ωB97M-V//ωB97X-D3(BJ) gives gaseous GeI2 (name: diiodogermylene) (remark: not checked against measurements) an IE_ad of 8.98 eV and an electron affinity (adiabatic) of 1.90 eV. rev-vdW-DF2 gives Al(N(CH3)2)Cp adsorbed on Al-terminated γ-TiAl(110) a nearest surface Ti distance from adsorbate Al of 2.61 Å, a shortest aluminum-aluminum bond from adsorbate to surface of 2.69 Å, a nearest surface Al distance from adsorbate N of 2.03 Å, an Al–N bond length in the adsorbate of 1.99 Å, a C–N bond length in the adsorbate of 1.48 Å and an Al–C bond length in the adsorbate of 2.13 Å. optB88-vdW//rev-vdW-DF2 gives the reaction Ir(Me-amd)(CO)* → Ir(Me-amd)* + CO* on Al/Ir-terminated IrAl(110) (Me-amd: N,N'-dimethylacetamidinate) (remark: the same calculation in rev-vdW-DF2 missed its lab check) an energy barrier for the surface reaction from the adsorbed initial state of 1.18 eV. DD-PBE0 on HSE06 geometries gives Y on Hf's site next to a vacancy of O in monoclinic HfO2 (P21/c) (charge 0, spin 1/2, on the O site with 3 Hf at a mean 2.08 Å, about C1 symmetry, nucleus: O with 3 Hf at 2.05 to 2.11 Å, 2.11 Å from the atom with the most spin) (remark: the sign means little, as η is near 1) an oxygen-17 quadrupole coupling constant (QCC) of 1.32 MHz. PBE0-D3(BJ)//ωB97X-D3(BJ) predicts that the gas-phase ion-pair formation e⁻ + RuF2Cl → RuF2⁺ + Cl⁻ + e⁻ (remark: not checked against measurements) has a reaction threshold energy from thermochemistry at 0 K of 9.31 eV. r2SCAN on r2SCAN+rVV10 geometries predicts that an O atom (bonded to Si and Ti of the surface) of reacted O2 (split into 2 × O (on Si and Ti)) on clean (001) face of TiSi2 in the C54 structure (coverage 0.64 per nm²) (remark: the thin slab distorts; the surface is metastable, as it has a lower form; other products may be lower) has a Bader charge on O in the ground state of -1.39 e, a Bader atomic charge q(O) in the core-hole final state, hole charge counted of -0.87 e and an extra electrons in the adsorbate's Bader volumes with the core hole relative to the ground state (overestimate of charge transfer) of 0.50. harmonic transition-state theory on optB88-vdW//rev-vdW-DF2 gives the reaction Mo((CH3)3CN)(N(CH3)2)* → Mo((CH3)3CN)* + N(CH3)2* on Si-terminated tetragonal MoSi2(112) (remark: the same calculation in rev-vdW-DF2 missed its lab check on barriers; only an estimate, as no saddle converged) a log10 of the forward rate coefficient in s⁻¹ at 200 °C of 4.5, a log10 of the forward rate coefficient in s⁻¹ at 300 °C of 6.0, a log10 of the forward rate coefficient in s⁻¹ at 400 °C of 7.0 and a log10 kb (s⁻¹ per site, unit coverages) at 300 °C of 5.6. r2SCAN on HSE06 geometries gives C replacing Al (C_Al) in AlN (charge +2, spin 1/2, about Cs symmetry, nucleus: Al with 4 N at 1.85 to 2.04 Å, 5.15 Å from the atom with the most spin, mean of 2 alike) (remark: the isotropic part lacks core polarization) an a_iso(²⁷Al) of -1.81 MHz and an axial part b of the aluminum-27 hyperfine interaction (A∥ = A_iso + 2b) of 0.27 MHz. r2SCAN predicts that an O atom (bonded to 2 In and 2 Zn; 2.97 Å from the defect) at an O vacancy (charge 0; the missing O was bonded to 2 In, 1 Ga and 1 Zn; nearest metals In at 1.7 Å, Zn at 1.9 Å, In at 2.5 Å, Ga at 2.6 Å and Zn at 3.5 Å) in amorphous In-Ga-Zn oxide (In:Ga:Zn = 4:2:3) (remark: not checked against measurements; a learned potential made the glass; it may ionize in a larger cell; with the core hole its sign may differ) has an initial-state O 1s core-level binding energy shift relative to the O average in the defect-free film of 0.29 eV and an O 1s binding energy shift in the initial-state approximation, relative to the same atom without the defect of 0.14 eV. HSE06 on r2SCAN+rVV10 geometries gives a 3-layer stack of MoSi2N4 in AbBcBbA BcCaCcB CaAbAaC stacking (sites lettered from the bottom, anions in capitals) (remark: not checked against measurements) a calculated bandgap of 2.1 eV. RPBE//rev-vdW-DF2 gives CHC(CF)O* dissociation to CHC(C)O* + F* at the (111) surface of copper (remark: not checked against measurements) a reaction energy with each species adsorbed separately of 0.19 eV. rev-vdW-DF2 predicts that N2H4* + F* → NH2NH* + HF* over Mo(110) at an F precoverage of 10.7 per nm² (1.12 nm² cell) (remark: not checked against measurements; the layer rearranges into a higher form than its reference, and a lower one may exist; an adsorbed state may be short-lived; the layer has a lower arrangement that the search missed) has a reaction energy with each species adsorbed separately of 0.51 eV. r2SCAN with HSE06 band edges + a polaron self-interaction correction predicts that Zr replacing Ge (Zr_Ge) in argutite (GeO2) (remark: less sure for a partly filled d or f shell; the host's gap may be too narrow) has a (1+/0) defect level above the top of the valence band of 0.13 eV and a (1+/0) defect level below the bottom of the conduction band of 3.63 eV. r2SCAN gives a Ga atom (neighbours O at 1.83, 1.89 and 1.90 Å; H at 1.61 Å; nearest metal Zn at 3.01 Å; 1.61 Å from the defect) at an O vacancy holding two H (charge 0; as two H on metals; the missing O was bonded to 1 In, 1 Ga and 1 Zn; nearest metals Ga at 1.7 Å, Zn at 1.8 Å, In at 2.7 Å, Zn at 2.8 Å and In at 3.5 Å) in amorphous InGaZnO4 of low density (5.24 g/cm³) (remark: not checked against measurements; a learned potential made the glass; with the core hole its sign may differ) an initial-state Ga 1s core-level binding energy shift relative to the Ga average in the defect-free film of 0.19 eV and a Ga 1s binding energy shift in the initial-state approximation, relative to the same atom without the defect of 0.43 eV. r2SCAN+rVV10//rev-vdW-DF2 predicts that the CH3CH(CH3)O adsorbate layer on the Si termination of TiSi(210) (axis convention b < c < a) (0.97 nm² cell) (remark: not checked against measurements) has an average formation energy per adsorbate at a coverage of 1.0 nm⁻², relative to gas-phase CH4, H2O and H2 of 0.95 eV, an average formation energy per adsorbate at a coverage of 2.1 nm⁻², relative to gas-phase CH4, H2O and H2 of 0.89 eV, an average formation energy per adsorbate at a coverage of 3.1 nm⁻², relative to gas-phase CH4, H2O and H2 of 0.90 eV, an average formation energy per adsorbate at a coverage of 4.1 nm⁻², relative to gas-phase CH4, H2O and H2 of 0.91 eV and an average formation energy per adsorbate at a coverage of 5.1 nm⁻², relative to gas-phase CH4, H2O and H2 of 1.21 eV. HSE06 on r2SCAN geometries gives an In atom (bonded to 5 O at 2.05 to 2.15 Å) in amorphous In-Ga-Zn oxide (In:Ga:Zn = 1:2:1) (defect-free, quenched sample 1) (remark: such values missed their lab check, which had only other elements; a learned potential made the glass) an indium-115 quadrupolar coupling C_Q of 78 MHz. TASK gives oxygen vacancy with incorporated nitrogen near the interface between amorphous Al2O3 and the amorphous InGaZnO4 beneath it (2.4 Å into the amorphous InGaZnO4 from interface 1) (remark: one site in one model; shallow levels aren't counted; includes a wider rearrangement of the stack; its depth differs with its charge) a thermodynamically stable charge state with EF at the valence band maximum of amorphous InGaZnO4 of 3 e and an equilibrium charge state at EF = EC in a-InGaZnO4 of -1 e. ωB97M-V/SMD//B3LYP-D4 predicts that the combined attack of HF and H3O⁺ on a Si(NH2)3-N(CH3)SiH3 cluster representing SiCN with Si–N bond rupture in aqueous medium (3 further explicit waters, etchant at 1 mol/L, its parts already together, an alternative to the lowest path found, associative path) (remark: this method missed its lab check; ωB97M-V's Si-N barriers are far below those from measured etch rates) has a Gibbs free energy barrier at 25 °C (largest rise from the reactants or any preceding minimum) of 41.9 kJ mol⁻¹. PBEsol predicts that randomly placed interstitial N atoms in Co (P63/mmc) (6.2 per 100 lattice sites, begun with parallel moments) has an average magnitude of the atomic magnetic moments of 1.38 μB and a max. abs. site magnetic moment of 1.75 μB. r2SCAN + T-matrix and Boltzmann transport predicts that the P vacancy in zinc-blende AlP (charge +3, no free-carrier scattering, 1e20 defects/cm³) (remark: this method missed its lab check on dopants that give free carriers; the defect's scattering is probably a little low; a lower structure may have been missed; this charge state may not be the stable one) has an average phonon-defect scattering rate at 1 THz of 0.80 ns⁻¹, an average phonon-defect scattering rate at 1.5 THz of 4.6 ns⁻¹, an average phonon-defect scattering rate at 2 THz of 17 ns⁻¹, an average phonon-defect scattering rate at 3 THz of 130 ns⁻¹, an average phonon-defect scattering rate at 4 THz of 190 ns⁻¹ and an average phonon-defect scattering rate at 6 THz of 140 ns⁻¹. r2SCAN predicts that Cl substituting for Ni at the metastable form of the coincidence interface of Si-terminated NiSi2(111) with N-terminated TiN(111) (substituting for Ni 1.4 Å from the interface plane, one solute atom per 0.88 nm², matched at 7:12 surface cells, rotated by 10.9°, TiN strained by -2.8% and -2.8%) (remark: not checked against measurements; an idealized interface, with no sites tried inside the TiN; the clean interface may be only metastable; the solute relaxes over 1 Å off that site) has an energy of the segregated solute minus that of the solute on a substitutional site in bulk NiSi2 of -3.60 eV. ωB97M-V//ωB97X-D3(BJ) gives the polar dissociation of an isolated Lu(OH)2 molecule to Lu(OH)⁺ and OH⁻ by electron impact (remark: not checked against measurements) a reaction threshold energy from thermochemistry at 0 K of 9.42 eV. LC-ωPBE-D3(BJ)/SMD//B3LYP-D4 gives the reaction of F⁻(aq) with the low-k SiOCH model cluster Si(CH3)2(OH)-OSiH3 that breaks the Si–O bond (3 further explicit waters, etchant at 1 mol/L, associative path) (remark: this method missed its lab check) a ΔG(separated reactants → reactant complex) at 25 °C of 30.7 kJ mol⁻¹, an activation free energy from the separated reactants to the first transition state (Si–F bond formation) at 25 °C of 76.6 kJ mol⁻¹, a free energy of the adduct intermediate relative to the isolated reactants at 25 °C of 73.9 kJ mol⁻¹, a Gibbs free energy change ΔG on going from the separated reactants to the second TS (Si–O scission) at 25 °C of 88.5 kJ mol⁻¹ and a Gibbs energy ΔG of the post-reactive complex relative to the reactants at infinite separation (25 °C) of 46.2 kJ mol⁻¹. PBEsol ΔSCF on r2SCAN geometries gives La on Al's site in alpha-Al2O3 (R-3c) (charge 0, atom: O with 4 Al at 1.88 to 2.09 Å and 1 La at 2.85 Å, 2.9 Å from the defect) (remark: such values missed their lab check) a ΔBE(O 1s) vs. defect-free bulk of 0.09 eV. RPA@PBEsol//r2SCAN+rVV10 gives SiMe3Cl adsorbed on Si0.5Ge0.5(100)-(2×1), with one H on each dimer atom (coverage 0.82 per nm², intact) (remark: not checked against measurements; one random arrangement of the alloy) an electronic adsorption energy ΔE_ads, exothermic negative of -0.26 eV. rev-vdW-DF2 gives solid W(C5Me5)(CF3)(CO)3 (CF3 has SMILES F[C-](F)F) (molecular crystal, space group Pna21, 4 formula units per primitive cell) a ⟨W–C⟩ of 2.223 Å, a nearest C–H distance between neighboring molecules of 2.79 Å, a shortest C···C contact between neighboring molecules of 3.36 Å and a nearest F–H distance between neighboring molecules of 2.52 Å. B2GP-PLYP-D3(BJ)//ωB97X-D3(BJ) gives the gas-phase dissociative electron attachment e⁻ + InF3(OMe2) → InF3⁻ + Me2O (remark: not checked against measurements) a reaction threshold energy from thermochemistry at 0 K of -1.25 eV. rev-vdW-DF2 gives the surface reaction AlH3* + ScCl3* ⟶ AlH3Cl* + ScCl2* on the Al/Sc-terminated Al3Sc(111) slab (remark: the saddle is only one stage's, and another may be higher; DFT didn't follow the whole path) a Sc–Cl distance in the transition state, breaking bond of 2.63 Å, an aluminum-chlorine distance in the activated complex (bond being formed) of 2.76 Å, a TS imaginary mode frequency with a frozen slab (absolute value) of 88 cm^-1, a transition-state net Bader charge of the adsorbate of -1.16 e and an E_ZPE(TS) − E_ZPE(IS) of 0.04 eV. a collision-limit estimate on PBE0-D3(BJ) gives the gas-phase reaction Sn(NMe2)2 → Sn(NMe2) + NMe2 (remark: not checked against measurements) a common logarithm of an upper bound on the high-pressure-limit rate constant in s⁻¹ at 200 °C of -6.7, a common logarithm of an upper bound on the high-pressure-limit rate constant in s⁻¹ at 300 °C of -2.2 and a common logarithm of an upper bound on the high-pressure-limit rate constant in s⁻¹ at 400 °C of 1.0. RPBE on rescaled r2SCAN geometries predicts that a free-standing 0.96 nm diameter [111] nanowire of RuAl (Pm-3m) (28 atoms per repeat, as Al14Ru14) (remark: functionals differ widely on its moments) has a maximum atomic magnetic moment of 0.42 μB, a minimum atomic magnetic moment m_min (negative when opposite to the largest moment) of -0.01 μB and a Σμ_i over all atoms in the 28-atom cell of 2.76 μB. HSE06-D3(BJ)//r2SCAN+rVV10 gives the etch step (*O)3Si(CH3) + HF(g) + HF(g) → (*O)2SiF(CH3) + *OH + HF(g) (HF breaking the Si-O back bond, with a second HF as the proton's relay) on a-SiO2 with a surface Si-CH3 concentration of 4.1 × 10¹⁴ cm⁻² (at the Si that starts bonded to O at 1.61, O at 1.64, O at 1.66 and C at 1.84 Å, whose 1.66 Å bond breaks, 1.45 nm² cell) (remark: not checked against measurements; one patch of a glass that a learned potential made; one site of one small amorphous model) an energy of co-adsorption of both molecules prior to reaction (exothermic negative) of -0.87 eV and a reaction energy E_rxn (separated reactants to separated products, best of the sites sampled) of -1.81 eV. ωB97M-V/SMD//B3LYP-D4 gives the first transition state in the aqueous cleavage of the Si-N bond of Si(NH2)3-NHCH3 (a cluster model of SiCN) by acid hydrolysis with H3O⁺ (3 further explicit waters, etchant at 1 mol/L, associative path; at this point: Si-O forms) a WBI(Si–N_leaving) of 0.48, an IAO charge on the central Si atom of 1.74 e, an IAO atomic charge on the departing N atom of -0.62 e and a bond order (Wiberg) of the nascent Si–O bond of 0.18.